PET-OMAD-S (machine-learned potential) run on tetragonal AlGaAg2S4 [I-4] finished: enthalpy of formation = -0.64 eV/atom
DFT-LDA run on rhombohedral ordered Mg0.5Zn0.5Se [R3m], +1.5% biaxial strain in the (0001) plane finished: a = 4.101 angstrom, lattice parameter c = 19.72 angstrom, crystallographic density D_x = 4.294 g/cm³, average nearest-neighbor distance ⟨d_NN⟩ = 2.460 angstrom, min. Mg–1NN distance = 2.522 angstrom, longest Mg bond length in the first coordination shell = 2.555 angstrom
PBE+D3(BJ) run on MoW3Te8 [Pm], -3.6% uniaxial strain along [100] finished: min. Te–1NN distance = 2.706 angstrom
AM05 run on defect chalcopyrite cadmium gallium selenide finished: computed lowest direct band-gap energy E_dir = 1.437 eV; vs experimental value: smallest direct gap 2.32 eV (thiogallate, 300 K, allowed transition, optical)